At the HSE06 with spin-orbit coupling level, trigonal Bi<sub>3</sub>Mg<sub>4</sub>Ba<sub>2</sub>Sb (P3m1) shows a HSE06+SOC band gap of 0.62 eV, a VB-edge spin splitting Δ<sub>v</sub> from HSE06 of 0.000 meV, a Rashba spin-orbit coupling parameter at the top of the valence band in HSE06 of 0.00 eV Å, a conduction-band-edge spin splitting calculated with HSE06 of 2 meV, a HSE06 conduction-band-edge Rashba constant of 0.22 eV Å and a uniaxial spin fraction at the CB edge (HSE06) of 100 %.